{"formula": "Si(100)-(2×1), with one H on each dimer atom, after adding 5.1 HF per nm²", "case": "one impact of a neutral 25 eV Ar atom, θ = 0°, impact point 0.1 Å from the uppermost Si atom, impact parameters 1.17 Å and 1.29 Å to two H atoms at +1.0 Å and +0.5 Å relative to the top, Ts = 0 K", "xc": "r²SCAN molecular dynamics", "remark": "one trajectory, not a mean", "Ar projectile depth at deepest penetration (from the topmost host atom, positive downward) [Å]": -0.36, "projectile–H distance of closest approach [Å]": 2.05, "projectile–Si distance of closest approach [Å]": 1.55, "max. recoil KE of any Si slab atom [eV]": 13.04, "max. recoil KE of any H slab atom [eV]": 2.35, "max. recoil KE of any F slab atom [eV]": 0.46}